Ni7Ge3 (C2/m)
functional: r²SCAN
elastic shear modulus: 56 GPa
elastic modulus: 154 GPa

Li2SiTeSe2 (Cmc21)
functional: HSE
computed band-gap energy: 2.83 eV